According to PW91, Ge2NbSi2Ti (No. 22) has a formation energy of -0.4 eV per atom.
At the DFT (LDA) level, Zr2S3Te (R-3m) (remark: doubtful: it includes the strain energy of another functional's geometry) shows a formation energy of -1.5 eV per atom.
According to DFT-PBE, Au3Ba2Bi3O8 (No. 155) has a formation energy of -1.0 eV per atom.
According to DFT-PBEsol, HfO9Pb3Ti2 (No. 25) has a formation energy of -2.4 eV per atom.
According to PET-MAD-S 1.6 (machine-learned potential), C3Ge2Mo3Sn2 (No. 156) (remark: doubtful: it includes the strain energy of another functional's geometry) has a formation energy of 0.6 eV per atom.
At the r2SCAN+rVV10 level, PdPt2Te3 (No. 36) (remark: doubtful: it includes the strain energy of another functional's geometry) shows a formation energy of -0.3 eV per atom.
According to rev-vdW-DF2, a nanosheet of As2Se4Sn has a formation energy of -0.2 eV per atom.
According to SCAN, AgF6K2Mn (No. 225) (remark: doubtful: it includes the strain energy of another functional's geometry) has a formation energy of -2.6 eV per atom.
At the DFT-PBE level, C3Ga2Hg3In (No. 189) (remark: doubtful: it includes the strain energy of another functional's geometry) shows a formation energy of 0.7 eV per atom.
According to SevenNet-0 (machine-learned potential), hexagonal BaSe3Zr has a formation energy of -1.6 eV per atom.
At the MACE-MPA-0 (machine-learned potential) level, NbO6SbSn2 (No. 25) (remark: doubtful: it includes the strain energy of another functional's geometry) shows a formation energy of -1.7 eV per atom.
At the r2SCAN+rVV10 level, TaW5 (No. 10) (remark: doubtful: it includes the strain energy of another functional's geometry) shows a formation energy of -0.1 eV per atom.
According to DFT-r2SCAN, WSi2 (Fm-3m) (remark: doubtful: it includes the strain energy of another functional's geometry) has a formation energy of 0.6 eV per atom. Experimentally, WSi2 (I4/mmm) has a formation enthalpy of -22.2 kcal/mol (298 K).
According to PET-OMat-S (machine-learned potential), Ti2Si3C5 (R3m) has a formation energy of -0.2 eV per atom.
At the SCAN level, In2Sc4GaN7 (Imm2) (remark: doubtful: it includes the strain energy of another functional's geometry) shows a formation energy of -1.2 eV per atom.
At the DFT-r2SCAN level, Be3Hg2S2Se3 (No. 160) (remark: doubtful: it includes the strain energy of another functional's geometry) shows a formation energy of -0.6 eV per atom.
According to DFT-PBEsol, ScBiFe2O6 (C2/m) has a formation energy of -1.6 eV per atom.
At the revTPSS level, SiTa2 (No. 140) (remark: doubtful: it includes the strain energy of another functional's geometry) shows a formation energy of -0.6 eV per atom. Measurements on it find a formation enthalpy of -30.7 kcal/mol (tetragonal).
At the DFT-PBE level, MnPdSi (No. 189) (remark: doubtful: it includes the strain energy of another functional's geometry) shows a formation energy of -0.3 eV per atom.
According to DFT-PBEsol, Cd5HgS5Se (No. 157) has a formation energy of -0.6 eV per atom.
At the vdW-DF-cx level, Al2Mn (No. 225) shows a formation energy of 0.1 eV per atom.
According to rev-vdW-DF2, F3MoN3Te (No. 8) has a formation energy of -0.8 eV per atom.
According to DFT (LDA), HfTiSi2 (Cmmm) (remark: doubtful: it includes the strain energy of another functional's geometry) has a formation energy of -0.5 eV per atom.
According to PET-MAD-S 1.6 (machine-learned potential), NbSi4TiZr2 (No. 47) has a formation energy of -0.5 eV per atom.